First-principles data

| formula | symmetry | system | functional | remark | result |
|---|---|---|---|---|---|
| majindeite (Mg2Mo3O8) | - | Sr-for-Mo substitution (SrMo), on 1 of 6 sublattice sites | r2SCAN | doubtful: the reference from which the result counts may be unsound | substitution energy 1.23 eV |
| Zr2FeIn | - | film with its surfaces parallel to the (110) planes, film thickness ~9 Å, plane indexed on the ordered lattice | BEEF-vdW | - | density of states within about 0.2 eV of the Fermi level 0.798 states/eV per atom; spin polarisation near the Fermi level 4.93 %; largest spin moment on one atom 0.747 μB |
| SbVO4 | P21/c | - | HSE06 | not the ground state | largest spin moment on one atom 1.633 μB |
| RuPS | P21/c | - | r²SCAN+rVV10 | - | theoretical widest gap near the Fermi level 0.706 eV; theoretical gap between filled and empty levels 0.706 eV |
| Sr2Pt3AgGe4 | C222 | Si-for-Ge substitution (SiGe) (site 3 of 3), on 1 of 12 sublattice sites | r2SCAN | - | lattice constant a 6.277 Å; lattice constant b 6.301 Å; lattice constant c 10.09 Å; mean distance from the doped site to its 5 nearest neighbours 2.482 Å; change in volume per atom -0.505 % |
| ordered Hf0.2Ti0.8N | Immm | (010) surface, d_slab = 8.6 Å | r2SCAN | doubtful | density of states within about 0.2 eV of the Fermi level 0.556 states/eV per atom |
| Hf2FeCo4Ni2 | C2 | - | PBEsol | - | volume 12.3 Å³ per atom |
| NaSrVF6 | P312 | neutral F monovacancy (v_F), 27-atom host supercell | PBE0 | - | theoretical gap between filled and empty levels 1.082 eV; net spin moment of the cell 7 μB; largest spin moment on one atom 2.300 μB |
| W2RuNi | I4/mmm | (100) surface, d_slab = 7.6 Å | PBEsol | - | surface energy 3.46 J/m² |
| RuRhZnSn | F-43m | - | r2SCAN | - | lattice constant a 6.196 Å; density 10.84 g/cm³; mean distance to the nearest neighbour 2.683 Å; shortest distance between two atoms 2.683 Å |
| Ca3Mg5C16 | Fmmm | - | r2SCAN | - | hole mass (harmonic mean over directions) 1.451 m_e |
| Ta2NbW3 | Cmmm | - | PBEsol+DMFT | - | largest lasting moment of a d shell in the paramagnet 0.044 μB; largest instantaneous moment of a d shell 1.701 μB; mass enhancement of the quasiparticles 1.010 |
| KAuBr3 | C2/m | (100) surface, d_slab = 10.8 Å | optB88-vdW | - | theoretical band gap 0.66 eV |
| Nb2FeB2 | P4/mbm | - | PBEsol | - | density of states within about 0.4 eV of the Fermi level 0.530 states/eV per atom; spin polarisation near the Fermi level 37.85 %; largest spin moment on one atom 1.622 μB |
| SrAgTeF | P4/nmm | (100) surface, d_slab = 6.4 Å | r2SCAN | - | ionization potential 3.29 eV |
| AlGaPSb | Pm | - | vdW-DF-C09 | - | energy of formation -0.24 eV per atom |
| WCo | R-3m | (10-10) surface, d_slab = 3.9 Å | HSE06 | - | work function 4.33 eV |
| ScNbGe | P4/nmm | (001) surface, 22.1 Å film | AM05 | - | density of states within about 0.2 eV of the Fermi level 0.895 states/eV per atom |
| InAlO3 | Pnma | (100) surface, d_slab = 10.5 Å | HSE06 | - | mean distance to the nearest neighbour 1.911 Å; distance between the film's outermost nuclei 9.639 Å; shortest distance between two atoms 1.785 Å |
| CaCu3S3 | R-3 | neutral Cu on the S site (CuS), 28 atoms per supercell, pure elements as reference | r2SCAN | - | defect formation energy 3.04 eV |
| MoNiCu | P-6m2 | - | EAM (force field) | - | bulk modulus 126 GPa |
| RuCo2Ni2 | C2/m | - | PBEsol | without LO-TO splitting | top optical phonon 279 cm⁻¹ |
| KCrOsO6 | P312 | (11-20) surface, d_slab = 5.1 Å | PBEsol+DMFT | not the ground state | theoretical band gap 0.78 eV |
| Sc2GaAlN4 | C2/m | neutral N monovacancy (VN) (next to 2 Al, 1 Ga and 3 Sc), 32 atoms per supercell, pure elements as reference | PBEsol | - | defect formation energy 3.62 eV |
| Zn8N4HF3 | C222 | - | r2SCAN | - | volume 10.8 Å³ per atom |
| RhAg5Au3 | Imm2 | - | PET-OMat-S (machine-learned potential) | - | volume 17.4 Å³ per atom |
| KAgHfF6 | P312 | - | HSE03 | - | theoretical widest gap near the Fermi level 5.031 eV; theoretical gap between filled and empty levels 5.031 eV |
| CaAuZn3 | I4mm | (100) surface, d_slab = 6.1 Å | HSE06 | doubtful | work function 3.44 eV |
| Li2ScMnSe4 | P2/m | neutral Mn monovacancy (VMn), 32 atoms per supercell, pure elements as reference | PET-OMat-S (machine-learned potential) | - | defect formation energy 1.58 eV |
| Y3GaO | Pm-3m | neutral Y vacancy, 40-atom cell, from the pure elements | OFR2 | doubtful: it includes the strain energy of another functional's geometry | defect formation energy 0.62 eV |
| BaSr2O3 | Immm | - | HSE06 | - | energy of formation -2.67 eV per atom |
| PtAg3 | C2/m | - | PBEsol | - | transverse speed of sound in a polycrystal 1.836 km/s; elastic Debye temperature 243.9 K |